First-principles data

Crystal	Space group	Case	Theory	Work function [eV]
Hf4 N9 Y4	Immm	(010) face	r²SCAN	2.16
Ir1 Pt3 Si2	Pmn21	(100) face	r²SCAN	5.12
CoAl3	P63/mmc	(21-30) surface, no spin	r²SCAN	4.41
Fe3 Ga2	I4/mmm	(112) face	r²SCAN	4.55
CsCl-type NiIn	-	(221) face, non-spin-polarized	r²SCAN	4.45
copper(I) telluride (Cu2Te)	P-3m1	(0001) face	DFT-LDA	4.23
layered perovskite Sr2MoO4	I4/mmm	(101) surface	r²SCAN	2.60
Cu1 Li1 N4 P2	I-4	(110) face	r²SCAN	5.10
Au2 Mo1 Nb2	I4/mmm	(001) face	r2SCAN+rVV10	4.92
Al1 N3 Sc4	Cmcm	(001) face	r²SCAN	2.91
In4 O3 Sc6 Sr2 Y2	I4/mmm	(001) face	r²SCAN	2.16
Fe3 Ga1 Si2	P6/mmm	(20-21) face	r²SCAN	4.58
Al1 Cu1	Pmma	(011) face	r²SCAN	4.38
Hg4 Rh1	Im-3m	(100) face	r2SCAN+rVV10	3.87
Zr3AlGe2Si3	Cmcm	(023) surface	r²SCAN	4.52
Ba1 Hg1	Pm-3m	(221) face	r²SCAN	2.42
Au2 C1 Zr2	P-3m1	(0001) face	r²SCAN	3.53
Hf1 P1 Zr2	P42/n	(111) face	r²SCAN	3.62
Ac1 Te3	P21/m	(100) face	r2SCAN+rVV10	4.86
Si1 Zr3	P42/n	(510) face	r²SCAN	3.53
Ag1 Te1	P-3m1	(11-22) face	r2SCAN+D4	4.84
CsSc2Si2Te2	P-3m1	(0001) surface	r²SCAN	1.50
WIr6	P63/m	(21-30) surface	r²SCAN	5.26
Y4PtS2	Cmcm	(011) surface	r²SCAN	2.73
B2 Fe1 Y1	Pnma	(112) face	r²SCAN	3.49
Ge2 Y3	R-3	(10-11) face	GGA-PBEsol	3.31
V2Re	I4/mmm	(213) surface	r²SCAN	4.12
NbCoSn half-Heusler	-	(110) face, non-spin-polarized	r²SCAN	4.41
Ba3 Bi7 Pt2	P2/m	(22-1) face	r2SCAN+rVV10	3.52
antiperovskite Ca3AuN	-	(110) face	GGA-PBEsol	2.66
La4 N1 O4	R-3m	(0001) face	r2SCAN+rVV10	2.82
MgHfAs2	P-3m1	(01-11) surface	r²SCAN	4.00